Computed values

Calculations on orthorhombic Ta₂O₅ (Pmmn) (-1.5% uniaxial strain along [010]) with PBEsol (remark: without LO-TO splitting) yield a top zone-centre optical mode of 1015 cm^-1.
Calculations on monoclinic BeZn₃SeTe₃ (Cm) with r²SCAN yield a directionally averaged hole effective mass (harmonic mean) of 0.352 mₑ.
With HISS, we obtain for tetragonal Sc₂NbZn (P4/mmm) a calculated E_gap of 0.00 eV.
With MACE-MPA-0 (machine-learned potential), we obtain for tetragonal La₂W₄Pb₂SiGeC₂ (I4mm) a Voigt–Reuss–Hill shear modulus of 66.84 GPa, a VRH-averaged elastic modulus E of 174.8 GPa, an elastic modulus C11 of 284.1 GPa, an elastic modulus C12 of 152.2 GPa, an elastic modulus C13 of 88.57 GPa and an elastic modulus C33 of 190.6 GPa.
Calculations on tetragonal TiAg₂ (P4/nmm) with PET-MAD-S 1.6 (machine-learned potential) yield a Voigt–Reuss–Hill shear modulus of 44.08 GPa, a VRH-averaged elastic modulus E of 115.9 GPa, an elastic modulus C11 of 166.6 GPa, an elastic modulus C12 of 60.27 GPa, an elastic modulus C13 of 86.97 GPa and an elastic modulus C33 of 137.4 GPa.
With HSE06, we obtain for monoclinic Na₃AlAsP (C2/m) (remark: doubtful: it includes the strain energy of another functional's geometry) a mixing energy relative to Na₃AlAs₂ and Na₃AlP₂ in the Ibam structure of 1.445 meV atom⁻¹.
Calculations on hexagonal TiHfCAs (P6₃mc) (on the lattice of TiNbCAs) with r²SCAN yield an average nearest-neighbor distance ⟨dNN⟩ of 2.297 angstrom and an average distance from the Hf site to its 3 nearest neighbors of 2.256 angstrom.
With MS1, we obtain for monoclinic Ag₃AlGa₂O₆ (C2/m) (+2% uniaxial strain along [001], other dimensions held) an energy relative to the unstrained structure of 5.409 meV atom⁻¹ and a uniaxial stress (tension positive) of 7.369 GPa.
With N12-SX, we obtain for monoclinic AuCdI₃ (C2/m) a calculated E_gap of 1.80 eV.
With PBEsol, we obtain for CrAu5 (Cmmm) (-1.5% biaxial strain in the (001) plane) a mean atomic volume of 16.5 A^3/atom.
Calculations on Cd3Hg3S2Se4 (P-3m1) with PBEsol yield a crystal density of 8.431 g/cc, an average nearest-neighbor distance ⟨dNN⟩ of 2.778 angstrom, a lattice constant a of 3.929 angstrom, a c-axis length of 19.43 angstrom and an average distance from the Hg site to its 6 nearest neighbors of 2.823 angstrom.
With HISS, we obtain for tetragonal AuGaSe₂ (P-4m2) (on the lattice of AgGaSe2) a calculated direct gap Eg,dir of 0.427 eV.